harmonic transition-state theory on r2SCAN+rVV10//rev-vdW-DF2 gives cyclo[C(C(C)(CH₃))CCHC(CH₃)(O)CHCH]* + O* → cyclo[C(C(C)(CH₂))CCHC(CH₃)(O)CHCH]* + OH* on Ru(101̄1) (remark: the same calculation in rev-vdW-DF2 missed its lab check on barriers) a log10 of the forward reaction rate per site in s⁻¹ at unit coverages and 200 °C of -2.1, a log10 of the forward reaction rate per site in s⁻¹ at unit coverages and 300 °C of 0.5, a log10 of the forward reaction rate per site in s⁻¹ at unit coverages and 400 °C of 2.3 and a log10 of the backward rate constant in site⁻¹ s⁻¹ at 300 °C and unit coverages of 2.8.
harmonic transition-state theory on rev-vdW-DF2 predicts that the reaction Co(iPr-amd)2* → Co(CH3CH(CH2)NC(CH3)NCH(CH3)CH3)(iPr-amd)* + H* on Co/Si-terminated CoSi(100) (iPr-amd: N,N'-diisopropylacetamidinate) (remark: this method missed its lab check on barriers; the barrier may be too low, as DFT didn't follow the whole path) has a log10 of the backward rate constant in site⁻¹ s⁻¹ at 300 °C and unit coverages of 7.1 and a log10 of the reactive sticking coefficient at 300 °C of 0.0.